* Ir(111) with a quarter monolayer of O adsorbed at fcc hollows in a (2×2) pattern, surface Ir atom (bonded to 9 Ir, and to N of the adsorbate; 1.1 Å below the adsorbate-free surface's top heavy atom) beside intact adsorbed pyridine, coverage 0.98 per nm²: RPBE ΔSCF on r2SCAN+rVV10 geometries (remark: its lab check passed, but had no case like this; at best metastable, as a reacted form is lower) Ir 4f7/2 core-level binding energy (CLBE, Fermi-level reference, aligned to one measured peak) 60.51 eV, Ir 4f7/2 relative binding energy (substrate line set to zero) -0.30 eV